PBEsol run on MgV47N24 (space group Cm, #8) finished: G-modulus = 153 GPa, elastic modulus = 389 GPa
r2SCAN+U run on TiNb3O6 (space group R-3, #148) finished: calculated band gap = 0.8 eV
HSE06 run on AgCuCdSiTe4 (space group I-4, #82) finished: calculated band gap = 1.2 eV
r2SCAN run on CuAu-type In0.5Ga0.5As finished: D_calc = 5.44 g/cm^3, ΔE vs. competing phases = 24 meV atom⁻¹, E_coh = 3.14 eV per atom
PBE0 run on MnGa7Ta8F48 (space group P1) finished: E_f = -3.0 eV per atom
r2SCAN+U run on pyrophanite (manganese(II) titanate) (space group R-3, #148), (0001) face finished: adsorption energy of H2O at a cation site = -0.88 eV, adsorption energy of NH3 at a cation site = -0.99 eV, adsorption energy difference (H2O minus NH3) at a metal or metalloid cation site = 0.11 eV
PBEsol run on Am2CoAl4Ge2 (space group I4/mmm, #139) finished: ΔE(f → empty bands) in the Hubbard-I limit = 3.1 eV
r2SCAN run on In2Se2S (space group I41md) finished: G-modulus = 9 GPa, elastic modulus = 24 GPa